Computed values

Crystal; Case; Theory; Remark; Harmonic vibrational frequency of the band's lowest mode [cm^-1]; ν̃_harm of the band's highest-wavenumber component [cm^-1]
amorphous SiO2 with 4.1 OH/nm²; "band of the bend of CH bonded to two C and Hf (mixed with the C-C stretch of CH bonded to two C and Hf; the 3rd highest in wavenumber of 6 such; 2 modes per cell) at the reacting site after the step O-H* + O-Hf(C5H5)(NMe2)2* → (O)2Hf(C5H5)(NMe2)* + HNMe2 (earlier: HfCp(NMe2)3 binds at O-H and loses NMe2 as HNMe2), cell area 1.5 nm²"; r²SCAN+rVV10; "such values missed their lab check in r2SCAN+rVV10; one small patch, and a learned potential made the glass; the product may have lower forms"; 1081; 1088
Si(100)-(2×1) with 0.5 ML OH and 0.5 ML H (one of each on every dimer, OH all on one side of the row); band of the bend of SiH bonded to three Si (4 modes per cell) at the reacting site after the step O-H* + MoO2Cl2 → O-MoO2Cl* + HCl, cell area 1.2 nm²; r²SCAN+rVV10; the product may have lower forms; 604; 642